Computed values

K2TaBr6 (Fm-3m, no. 225) | r2SCAN | volume 32 Å³ per atom
K4Ge4As2SbP (Cm, no. 8) | PET-OMat-S (machine-learned potential) | volume 29 Å³ per atom
CoPd2Zn (P4mm, no. 99), -0.75% equibiaxial strain in (001) | r2SCAN | volume 13 Å³ per atom
Ca2Rh3Pt (R-3m, no. 166) | r2SCAN | volume 18 Å³ per atom
Pt2Sn5 (R-3m) | PET-OMAD-S (machine-learned potential) | volume 23 Å³ per atom
ScZrP2 (R-3m, no. 166) | SG4 | volume 18 Å³ per atom
KAg3CdC6N6 (P312), +0.5% biaxial strain in the (0001) plane | MS1 | volume 21 Å³ per atom
ScAgGe2 (P4/nmm) | HSE03 | volume 18 Å³ per atom
Rh2CoNiAl4 (R-3m, no. 166) | HSE06 | volume 12 Å³ per atom
CaSnS2 (P4/nmm, no. 129), P21/m symmetry prior to optimization | vdW-DF-cx | volume 24 Å³ per atom
V2Cr3 (I4/mmm, no. 139), -2% equibiaxial strain in (001) | PBEsol | volume 11 Å³ per atom
MgBe3S3Se (Pmm2) | mBEEF | volume 17 Å³ per atom